Computed values

harmonic transition-state theory on r2SCAN+rVV10//rev-vdW-DF2 gives the bond scission of adsorbed COOH that gives COH* and O* on ruthenium (10-11) (remark: the same calculation in rev-vdW-DF2 missed its lab check on barriers) a log10 kf(200 °C) in s⁻¹ of 5.6, a log10 kf(300 °C) in s⁻¹ of 6.9, a log10 kf(400 °C) in s⁻¹ of 7.9 and a log10 of the backward rate constant in site⁻¹ s⁻¹ at 300 °C and unit coverages of -3.2.